Simulation summary

extra cobalt atom in amorphous SiO2 with an OH content of one group per six Si atoms, charge +1, mean over cells | HSE06 on r2SCAN geometries (remark: not checked against measurements; the glass is a bond-switching model) | E_m (10 Å, from lowest-energy site): 0.88 eV
interstitial Rh in amorphous Ta3N5, charge +3, mean over cells | DFT-r2SCAN (remark: not checked against measurements; a learned potential made the glass; charge or spin leaves the guest in some cells; a lower path may be missing) | E_m (10 Å, from lowest-energy site): 3.00 eV
interstitial Li in amorphous HfSiO4, charge +1, mean over cells | HSE06 on r2SCAN geometries (remark: not checked against measurements; a learned potential made the glass) | E_m (10 Å, from lowest-energy site): 0.99 eV
an extra Sn atom in organosilicate glass (SiCOH) with one methyl group to three Si, charge 0, mean over cells | DFT-r2SCAN (remark: not checked against measurements; the glass is a bond-switching model; an electronic state is unsure) | E_m (10 Å, from lowest-energy site): 2.09 eV
interstitial Co in amorphous Na2Si2O5, charge 0, mean over cells | DFT-r2SCAN (remark: not checked against measurements; a learned potential made the glass; an electronic state is unsure; a lower path may be missing) | E_m (10 Å, from lowest-energy site): 1.86 eV
Mn interstitial in hydrogenated amorphous silicon carbonitride (a-SiCN:H, 39 at.% H), charge 0, mean over cells | DD-PBE0 on r2SCAN geometries (remark: not checked against measurements; the glass is a bond-switching model; a lower path may be missing) | E_m (10 Å, from lowest-energy site): 2.87 eV
extra Ca atom in borosilicate glass with four B to 15 Si, charge +2, mean over cells | DD-PBE0 on r2SCAN geometries (remark: not checked against measurements; the glass is a bond-switching model) | E_m (10 Å, from lowest-energy site): 1.12 eV
interstitial Sc atom in fluorinated silicate glass (SiOF) containing 7% F, charge +1, mean over cells | DD-PBE0 on r2SCAN geometries (remark: not checked against measurements; the glass is a bond-switching model; a lower path may be missing; an electronic state is unsure) | E_m (10 Å, from lowest-energy site): 3.13 eV
an extra Ag atom in hydrogenated amorphous silicon carbide (SiC:H) with 42% H, charge 0, mean over cells | DFT-r2SCAN (remark: not checked against measurements; the glass is a bond-switching model; charge or spin leaves the guest in some cells) | E_m (10 Å, from lowest-energy site): 1.20 eV
interstitial Ir in amorphous CaMgSi2O6, charge 0, mean over cells | r2SCAN+rVV10 on r2SCAN geometries (remark: not checked against measurements; a learned potential made the glass) | E_m (10 Å, from lowest-energy site): 2.60 eV
interstitial Sb in PSG, P/Si = 0.125, charge 0, mean over cells | r2SCAN+rVV10 on r2SCAN geometries (remark: not checked against measurements; the glass is a bond-switching model; a lower path may be missing) | E_m (10 Å, from lowest-energy site): 2.05 eV
extra Ti atom in porous organosilicate dielectric (SiCOH) with 2 CH3 : 3 Si, charge 0, mean over cells | PBEsol on r2SCAN geometries (remark: not checked against measurements; the glass is a bond-switching model; charge or spin leaves the guest in some cells; a lower path may be missing; a saddle is unconfirmed) | E_m (10 Å, from lowest-energy site): 2.79 eV
additional rhodium atom in an amorphous Si-rich SiN:H matrix with 13 atomic percent hydrogen, charge 0, mean over cells | HSE06 on r2SCAN geometries (remark: not checked against measurements; the glass is a bond-switching model) | E_m (10 Å, from lowest-energy site): 2.61 eV
additional gallium atom in an amorphous Si-rich SiN:H matrix with 13 atomic percent hydrogen, charge +1, mean over cells | DD-PBE0 on r2SCAN geometries (remark: not checked against measurements; the glass is a bond-switching model) | E_m (10 Å, from lowest-energy site): 1.90 eV
interstitial Pd in amorphous Si3N4, charge 0, mean over cells | DFT-r2SCAN (remark: not checked against measurements; a learned potential made the glass; the guest binds to a flaw of the glass in some cells; the glass settles at the lowest site, which raises the barrier) | E_m (10 Å, from lowest-energy site): 2.89 eV
an extra Ag atom in hydrogenated amorphous silicon carbonitride (SiCN:H) with 39% H, charge +1, mean over cells | PBEsol on r2SCAN geometries (remark: not checked against measurements; the glass is a bond-switching model) | E_m (10 Å, from lowest-energy site): 1.17 eV